According to HISS, an As vacancy near the HfO2/Ga-terminated GaAs(001) interface (1.8 Å into the GaAs from interface 1, the upper cation-terminated (001) face of GaAs against HfO2, at a site bonded to 4 Ga) (remark: one site in one model; one charge is only metastable; includes a wider rearrangement of the stack; not converged with the cell's size; the same calculation in HSE06 missed its lab check) has an energy of the -1/-2 transition level relative to the valence-band edge of GaAs of 1.97 eV.
According to TASK, regular As-As bond + O, near the Al2O3/GaAs(001) interface, As-terminated (1.0 Å into the GaAs from interface 1, the upper As-terminated (001) face of GaAs against Al2O3) (remark: one site in one model; the passivant doesn't stay bonded at the defect; the defect moves or rebonds away from this site; includes a wider rearrangement of the stack; the same calculation in HSE06 missed its lab check) has an energy of the 0/-2 transition level relative to the valence-band edge of GaAs of 0.63 eV.
At the TASK level, V_P near the interface of pseudomorphic In0.5Ga0.5P on GaAs(001) (0.7 Å into the In0.5Ga0.5P from interface 1, at a site bonded to 3 Ga + 1 In) (remark: one site in one model; includes a wider rearrangement of the stack; not converged with the cell's size; the same calculation in HSE06 missed its lab check) shows an energy of the -1/-3 transition level relative to the valence-band edge of GaAs of 1.23 eV.